Calculated properties

compound; system; functional; remark; result
α-cristobalite SiO2(101) with 4.9 OCH3 per nm²; "reaction BuSH → SBu* + H* (by S-H scission, opening one of the surface's Si-O bonds; BuSH = butanethiol), 1.63 nm² cell, gas at 10 Pa"; transition-state theory on r2SCAN+rVV10; "this method missed its lab check on sticking probabilities; the product can fall back, so it assumes a further step that takes 1 s; with estimated vibrations"; "log10 of the net rate per site in s⁻¹, ignoring competing reactions (150 °C) -28.0; log10 of the net rate per site in s⁻¹, ignoring competing reactions (250 °C) -25.5; log10 of the net rate per site in s⁻¹, ignoring competing reactions (350 °C) -23.8; log10 of the net rate per site in s⁻¹, ignoring competing reactions (450 °C) -22.5"
amorphous Si₃N₄ with 4.3×10¹⁴ cm⁻² NH₂ and 4.3×10¹⁴ cm⁻² NH; "reaction N-H* + Ru(EtCp)2 → N-Ru(EtCp)* + EtCpH (Ru(EtCp)2 = bis(ethylcyclopentadienyl)ruthenium) at a full inhibitor layer of methanesulfonic acid (bound by MeSO3H + NH2* → CH3SO3* + NH3; 3.4 per nm²), surface cell area 1.16 nm², p = 10 Pa"; transition-state theory on rev-vdW-DF2//r2SCAN+rVV10; "not checked against measurements; a higher saddle may lie on the way; its edge-sharing tetrahedra may be unusually reactive; one patch of a glass that a learned potential made; the slab has a lower form; with estimated vibrations"; "log10 of the net rate per site in s⁻¹, ignoring competing reactions (150 °C) -46.0; log10 of the net rate per site in s⁻¹, ignoring competing reactions (250 °C) -37.5; log10 of the net rate per site in s⁻¹, ignoring competing reactions (350 °C) -31.7"
amorphous Al₂O₃ film surface with an areal OH density of 7.2/nm²; "reaction O-H* + MoCl5 → O-MoCl4* + HCl at a full inhibitor layer of benzenethiol (bound by PhSH + OH* → C6H5S* + H2O; 2.7 per nm²), less one molecule per cell,, surface cell area 1.11 nm², p = 10 Pa"; transition-state theory on HSE06-D3(BJ)//r2SCAN+rVV10; "not checked against measurements; its electronic state is in doubt; one patch of a glass that a learned potential made; the slab has a lower form; with estimated vibrations"; "log10 of the net rate per site in s⁻¹, ignoring competing reactions (250 °C) -1.9; log10 of the net rate per site in s⁻¹, ignoring competing reactions (400 °C) -0.7; log10 of the net rate per site in s⁻¹, ignoring competing reactions (550 °C) -1.0"
bare W(110) surface; "reaction HfCl4 → HfCl3* + Cl* at a full inhibitor layer of 1-hexyne (bound by BuCCH → C6H9* + ½ H2; 5.4 per nm²), less one molecule per cell,, surface cell area 1.48 nm², p = 10 Pa"; transition-state theory on rev-vdW-DF2//r2SCAN+rVV10; "not checked against measurements; from a constrained structure, not a true saddle; other bonds change too; the product can fall back, so it assumes a further step that takes 1 s; the top may be a constrained point on the way into the layer; with estimated vibrations"; "log10 of the net rate per site in s⁻¹, ignoring competing reactions (150 °C) -14.7; log10 of the net rate per site in s⁻¹, ignoring competing reactions (250 °C) -13.8; log10 of the net rate per site in s⁻¹, ignoring competing reactions (350 °C) -13.8"
clean a-HfO₂ surface; "reaction [C6H7N]* + MoCl5 → [C6H7N]·MoCl5 at a full inhibitor layer of aniline (bound by aniline → C6H6N* + H*; 1.7 per nm²), surface cell area 1.19 nm², p = 10 Pa"; transition-state theory on r2SCAN+rVV10; "not checked against measurements; one patch of a glass that a learned potential made; with estimated vibrations"; "log10 of the net rate per site in s⁻¹, ignoring competing reactions (250 °C) -14.2; log10 of the net rate per site in s⁻¹, ignoring competing reactions (400 °C) -6.5; log10 of the net rate per site in s⁻¹, ignoring competing reactions (550 °C) -1.8"
bare Ru(0001) surface; "reaction Hf(NMe2)4 → C8H23HfN4* + H* (by C-H scission; Hf(NMe2)4 = tetrakis(dimethylamido)hafnium) at a full inhibitor layer of benzenethiol (bound by PhSH → C6H5* + S* + ½ H2; 1.9 per nm²), less one molecule per cell,, surface cell area 1.57 nm², p = 10 Pa"; transition-state theory on optB88-vdW//r2SCAN+rVV10; "not checked against measurements; assumes that the H is carried off; with estimated vibrations"; "log10 of the net rate per site in s⁻¹, ignoring competing reactions (150 °C) 4.1; log10 of the net rate per site in s⁻¹, ignoring competing reactions (250 °C) 3.1; log10 of the net rate per site in s⁻¹, ignoring competing reactions (350 °C) 1.6"
bare Cu(111); "reaction HfCp(NMe2)3 → C11H22HfN3* + H* (by C-H scission; HfCp(NMe2)3 = (cyclopentadienyl)tris(dimethylamido)hafnium) at a full inhibitor layer of 1-octanethiol (bound by OctSH → C8H17S* + ½ H2; 6.1 per nm²), 1.48 nm² cell, gas at 10 Pa"; transition-state theory on r2SCAN+rVV10; "not checked against measurements; a structure isn't fully relaxed; a surface atom is drawn up, over an unknown barrier; from a constrained structure, not a true saddle; its electronic state is in doubt; the final products' energy is unknown; with estimated vibrations"; "log10 of the net rate per site in s⁻¹, ignoring competing reactions (150 °C) -57.6; log10 of the net rate per site in s⁻¹, ignoring competing reactions (250 °C) -47.1; log10 of the net rate per site in s⁻¹, ignoring competing reactions (350 °C) -39.9"
bare TiN(100) surface; "reaction MoCl5 → MoCl4* + Cl* at a full inhibitor layer of pivalic acid (bound by tBuCOOH → C5H9O2* + ½ H2; 3.9 per nm²), surface cell area 1.78 nm², p = 10 Pa"; transition-state theory on optB88-vdW//r2SCAN+rVV10; "not checked against measurements; a product has no bond to the surface, and might desorb; an unconfirmed saddle; each molecule is taken to wait as the bound ion; the adsorbed precursor is ionized, so this holds only at about one per cell; the product can fall back, so it assumes a further step that takes 1 s; the reference layer relaxed to a lower form; with estimated vibrations"; "log10 of the net rate per site in s⁻¹, ignoring competing reactions (250 °C) -6.1; log10 of the net rate per site in s⁻¹, ignoring competing reactions (400 °C) -5.0; log10 of the net rate per site in s⁻¹, ignoring competing reactions (550 °C) -5.7"